Calculations on Va_O-Sr_Hf in baddeleyite-type HfO₂ (O site with 3 Hf ligands, mean bond length 2.08 Å, net spin moment 0 μB when the charge is 0 and 1 μB when it is -1) with r2SCAN meta-GGA (remark: such energies were too low in their lab check) yield an E_opt (vertical), electron photoionization to the conduction band from charge -1 of 2.28 eV.